An O atom (bonded to 1 In and 2 Ga; 3.46 Å from the defect) at an O vacancy holding one H (charge -1; as H on metal; the missing O was bonded to 2 In and 1 Ga; nearest metals Ga at 2.1 Å, Ga at 2.3 Å, In at 2.6 Å, In at 2.8 Å and In at 3.5 Å) in glassy InGaZnO4 was studied in LAK on r2SCAN geometries (remark: such values missed their lab check; a learned potential made the glass; it may ionize in a larger cell; metals trap two of the electrons, and in HSE06 such forms are almost never as stable as charge +1), where its quadrupole coupling C_Q of ¹⁷O equals 4.21 MHz.